Calculated properties

ZrSi2-type HfGe$_{2}$ (010) on cubic CdF$_{2}$ (110) by r2SCAN+rVV10 (remark: this method failed a lab check: work of separation) => W$_{sep}$ 1.91 J m⁻²
V-terminated V$_{3}$Si (001)/Sn (100) interface by r2SCAN+rVV10 => W$_{sep}$ 2.62 J m⁻², interfacial work of adhesion (bounded above by 2γ of the metal) 1.19 J m⁻², Young's contact angle 0 degrees, interlayer distance at the interface 1.48 Å